r2SCAN ΔSCF on r2SCAN+rVV10 geometries gives an F atom (in F5Mo; bonded to Mo; F-Mo 1.81 Å; one of 3 alike) of reacted MoF6 (split into F5Mo (on Hf and O) and F (on Hf)) on fluorinated monoclinic HfO2(001), with 7.6 bridging F per nm² (coverage 0.95 per nm²) (remark: its lab check passed, but had no case like this; one of several forms of this termination; the surface is metastable, as it has a lower form; other products may be lower; less sure, as electrons probably drifted into a level that the hole pulls down) a binding energy Eb of the fluorine 1s level with respect to the vacuum level of the surface without adsorbates (calibrated to one measured line) of 691.64 eV.